{"compound": "uncovered (110) face of molybdenum", "system": "surface Mo atom (bonded to 10 Mo, and to P of the adsorbate; level with the adsorbate-free surface's top heavy atom; one of 2 alike) beside reacted PCl3 (split into P (on Mo) and 3 × Cl (on Mo)), 0.89 nm⁻² coverage", "method": "r²SCAN ΔSCF on r²SCAN+rVV10 geometries", "remark": "its lab check passed, but had no case like this; other products may be lower", "Mo 3d5/2 core-level binding energy (CLBE, Fermi-level reference, aligned to one measured peak) [eV]": 227.72, "binding energy offset of the molybdenum 3d5/2 photoemission peak from the substrate's own peak [eV]": -0.18, "initial-state part of BE(Mo 3d5/2) − BE(substrate Mo 3d5/2) [eV]": -0.15, "final-state contribution to the Mo 3d5/2 core-level shift relative to the substrate peak [eV]": -0.03}